Computed values

compound	system	method	remark	enthalpy change from the free reactants at 298 K [kJ mol⁻¹]
reactant complex of the gas-phase reaction MoO2Br2 + Si(OH)2(OSiH3)2 → MoO2(OSi(OH)(OSiH3)2)Br + HBr	singlet; second reactant: a molecular model of a geminal silanol; surface modeled: silica	PBE0-D3(BJ)//ωB97X-D3(BJ)	not checked against measurements	-41.7
reactant-side complex (gas-phase protolysis, TaI5 + CH3OH → Ta(CH3O)I4 + HI)	multiplicity: singlet	PW6B95-D3(BJ)//ωB97X-D3(BJ)	not checked against measurements	-74.5
reactant complex of the gas-phase oxygen transfer Ir(C2H4)Cp + N2O → IrO(C2H4)Cp + N2	multiplicity: singlet	PW6B95-D3(BJ)//ωB97X-D3(BJ)	not checked against measurements	-83.2
reactant complex of the gas-phase reaction Hf(CH3)2Cp2 + Si(O)(OSiH3)2 → Hf(OSi(CH3)(OSiH3)2)(CH3)Cp2	singlet; second reactant: a molecular model of a silanone, which is an Si=O; surface modeled: silica	ωB97M-V//ωB97X-D3(BJ)	not checked against measurements	-90.5
exit-channel complex of the gas-phase AlH(CH3)2 + Zn(C2H5)2 → Al(C2H5)(CH3)2 + ZnH(C2H5) ligand exchange	multiplicity: singlet	PBE0-D3(BJ)//ωB97X-D3(BJ)	not checked against measurements	-93.9
precursor complex in the gas-phase ligand metathesis of CuCl with AlH(CH3)2 giving CuH and Al(CH3)2Cl	multiplicity: singlet	ωB97M-V//ωB97X-D3(BJ)	not checked against measurements	-147.0
intermediate of the gas-phase protolysis Pt(CH3)3Cp + HCl → Pt(CH3)2CpCl + CH4	singlet electronic state, Pt still bonded to C and H newly bonded to C, no other reacting bonds present	PBE0-D3(BJ)//ωB97X-D3(BJ)	not checked against measurements	118.1
the reactant complex of the gas-phase reaction Hf(CH3O)3Cp + Si(NH2)4 → Hf(NHSi(NH2)3)(CH3O)2Cp + CH3OH	singlet; second reactant: a molecular model of an amino group; surface modeled: silicon nitride	r²SCAN-D4//ωB97X-D3(BJ)	not checked against measurements	-49.7
exit-channel complex of the gas-phase Ga(CH3)3 + Zn(C2H5)2 → Ga(C2H5)(CH3)2 + Zn(C2H5)(CH3) ligand exchange	multiplicity: singlet	PW6B95-D3(BJ)//ωB97X-D3(BJ)	not checked against measurements	-31.8
the product complex of the gas-phase ligand exchange TiI4 + Al(CH3)3 → Ti(CH3)I3 + Al(CH3)2I	singlet	PBE0-D3(BJ)//ωB97X-D3(BJ)	not checked against measurements	-59.4
reactant complex of the gas-phase oxygen transfer Rh(acac) + N2O → RhO(acac) + N2	triplet; acac: acetylacetonate	ωB97M-V//ωB97X-D3(BJ)	not checked against measurements; a ground state's spin is unsure	-61.1
an intermediate of the gas-phase ligand exchange Ru(C2H5)Cp(CO)2 + Al(CH3)3 → Ru(CH3)Cp(CO)2 + Al(C2H5)(CH3)2	singlet, with both the old and the new bonds	PW6B95-D3(BJ)//ωB97X-D3(BJ)	not checked against measurements	103.6
intermediate in the gas-phase protonolysis reaction RhF6 + HI → RhF5I + HF	quartet, whose only reacting bonds are the old Rh-F and the new H-F	r²SCAN-D4//ωB97X-D3(BJ)	not checked against measurements	-112.7
product complex of the gas-phase ligand exchange RhCl(CO)2 + Al(N(CH3)2)3 → Rh(N(CH3)2)(CO)2 + Al(N(CH3)2)2Cl	multiplicity: singlet	ωB97M-V//ωB97X-D3(BJ)	not checked against measurements	-292.2
reactant complex (RC) for the insertion reaction AlH(CH3)2 + SiCl2 → AlH(SiCl2CH3)(CH3) in the gas phase	multiplicity: singlet	ωB97M-V//ωB97X-D3(BJ)	not checked against measurements	-123.1
the product complex of the gas-phase reaction Hf(CH3)2Cp2 + SiCl(OSiH3)3 → Hf(CH3)Cp2Cl + Si(CH3)(OSiH3)3	singlet; second reactant: a molecular model of a chloride; surface modeled: silica	PBE0-D3(BJ)//ωB97X-D3(BJ)	not checked against measurements	-144.9
product complex for Si(CH3)3(OCH3) + HOSiH2OSiH2OH → Si(CH3)3(OSiH2OSiH2OH) + CH3OH in the gas phase	singlet; second reactant: a molecular model of a pair of neighbouring silanols; surface modeled: silica	PW6B95-D3(BJ)//ωB97X-D3(BJ)	not checked against measurements	-66.4
product complex of the gas-phase ligand exchange CuCl + Al(N(CH3)2)3 → Cu(N(CH3)2) + Al(N(CH3)2)2Cl	multiplicity: singlet	PBE0-D3(BJ)//ωB97X-D3(BJ)	not checked against measurements	-187.1
intermediate in the gas-phase ligand metathesis ZrF4 + AlH3 → ZrHF3 + AlH2F	spin singlet, original and newly formed bonds coexisting	r²SCAN-D4//ωB97X-D3(BJ)	not checked against measurements	-115.4
pre-reactive complex in the gas-phase reaction of Si(CH3)3(OCH3) with SiF(OSiH3)3 to give SiF(CH3)3 and Si(OCH3)(OSiH3)3	singlet; second reactant: a molecular model of a fluoride; surface modeled: silica	ωB97M-V//ωB97X-D3(BJ)	not checked against measurements	-32.3
the reactant complex of the gas-phase abstraction AlH(CH3)2 + NH2 → AlH(CH2)(CH3) + NH3	doublet	ωB97M-V//ωB97X-D3(BJ)	not checked against measurements	-127.5
entrance-channel complex for MoO2Br2(g) + C6H5OH(g) → MoO(OC6H5)(OH)Br2(g)	singlet; second reactant: a molecular model of a phenolic hydroxyl; surface modeled: an oxidised carbon mask, or a resist	PW6B95-D3(BJ)//ωB97X-D3(BJ)	not checked against measurements	-27.8
the product complex of the gas-phase ligand exchange TaI5 + AlCl3 → TaClI4 + AlCl2I	singlet	r²SCAN-D4//ωB97X-D3(BJ)	not checked against measurements	-90.1
the product complex of the gas-phase protolysis Cu(hfac)(vtms) + HCl → Cu(vtms)Cl + Hhfac	singlet; Hhfac: hexafluoroacetylacetone (enol), hfac: hexafluoroacetylacetonate, vtms: vinyltrimethylsilane, SiC5H12	PBE0-D3(BJ)//ωB97X-D3(BJ)	not checked against measurements	-26.4
intermediate in the gas-phase ligand metathesis AlF3 + Al(C2H5)3 → Al(C2H5)F2 + Al(C2H5)2F	spin singlet, original and newly formed bonds coexisting	ωB97M-V//ωB97X-D3(BJ)	not checked against measurements	-162.0
the reactant complex of the gas-phase protolysis MoF6 + (CH3)3CNH2 → Mo((CH3)3CNH)F5 + HF	singlet	PW6B95-D3(BJ)//ωB97X-D3(BJ)	not checked against measurements	-67.2
the reactant complex of the gas-phase abstraction TiF4 + SiCl3 → TiF3 + SiCl3F	doublet	PW6B95-D3(BJ)//ωB97X-D3(BJ)	not checked against measurements	-11.7
precursor complex in the gas-phase ligand metathesis of BCl3 with Al(C2H5)3 giving BCl2CH2CH3 and Al(C2H5)2Cl	multiplicity: singlet	PBE0-D3(BJ)//ωB97X-D3(BJ)	not checked against measurements	-20.7
reactant complex of the gas-phase oxidative addition Ir(EtCp) + CH3CH2I → Ir(C2H5)(EtCp)I	2S+1 = 3	PW6B95-D3(BJ)//ωB97X-D3(BJ)	not checked against measurements; strong spin-orbit coupling is left out	-144.1
the reactant complex of the gas-phase reaction Al(CH3)3 + Si(NH2)(OSiH3)3 → Al(NHSi(OSiH3)3)(CH3)2 + CH4	singlet; second reactant: a molecular model of an amino group on oxide; surface modeled: silicon oxynitride	PW6B95-D3(BJ)//ωB97X-D3(BJ)	not checked against measurements	-93.7
reactant complex of the gas-phase reaction Si(CH3)3(N(CH3)2) + Si(NH2)(OSiH3)3 → Si(CH3)3(NHSi(OSiH3)3) + HN(CH3)2	singlet; second reactant: a molecular model of an amino group on oxide; surface modeled: silicon oxynitride	ωB97M-V//ωB97X-D3(BJ)	not checked against measurements	-32.0
intermediate of the gas-phase ligand exchange Ir(acac)(CO)2 + SiCl4 → IrCl(CO)2 + SiCl3OC(CH3)(CHC(CH3)(O))	singlet, with both the old and the new bonds; acac: acetylacetonate	r²SCAN-D4//ωB97X-D3(BJ)	not checked against measurements	53.4